compound; case; functional; remark; result
thermal ALD of RuAl on Al-terminated RuAl(100) from RuCl4, then Al(C2H5)3; doses: 10 Pa for 2 s then 100 Pa for 10 s, with 5 s purges; a mean-field microkinetic model on r2SCAN+rVV10//rev-vdW-DF2 (worse than guessing on published processes); "this model missed its lab check; growth from the precursor alone may be false; the precursor may be bound too weakly, as this method favours another spin; growth, off the film's composition; the co-reactant alone keeps depositing its own metal"; "net growth per cycle (GPC) of Al at 200 °C 10 atoms/nm²; net growth per cycle (GPC) of Ru at 200 °C 5.1 atoms/nm²"
thermal ALD of CoAl on Al/Co-terminated CoAl(110) from Co(iPr-amd)2, then Al(CH3)3; doses: 10 Pa for 2 s then 100 Pa for 10 s, with 5 s purges, iPr-amd: N,N'-diisopropylacetamidinate; a mean-field microkinetic model on RPBE//rev-vdW-DF2 (worse than guessing on published processes); "this model missed its lab check; the precursor already loosens a ligand as it lands; the model has no sink for the precursor's carbon, so any that stays limits growth; the precursor may be bound too weakly, as this method favours another spin; no growth of CoAl, with solid C favoured; that may be false, as this functional puts deposition too far uphill"; "net growth per cycle (GPC) of Al at 100 °C 0.00 atoms/nm²; net growth per cycle (GPC) of Co at 100 °C 0.00 atoms/nm²; net growth per cycle (GPC) of Al at 200 °C 0.00 atoms/nm²; net growth per cycle (GPC) of Co at 200 °C 0.00 atoms/nm²"
thermal ALD of Al3Ti on Al-terminated Al3Ti(110) from Ti(CH3)Cl3, then Al(CH3)3; doses: 10 Pa for 2 s then 100 Pa for 10 s, with 5 s purges; a mean-field microkinetic model on RPBE//rev-vdW-DF2 (worse than guessing on published processes); "this model missed its lab check; the model has no sink for the precursor's carbon, so any that stays limits growth; saturation is unsure, as dense layers rebuild the surface; no growth of Al3Ti, with solid C favoured; that may be false, as this functional puts deposition too far uphill; the co-reactant alone keeps depositing its own metal; not yet steady"; "net growth per cycle (GPC) of Al at 300 °C 0.32 atoms/nm²; net growth per cycle (GPC) of Ti at 300 °C 0.00 atoms/nm²"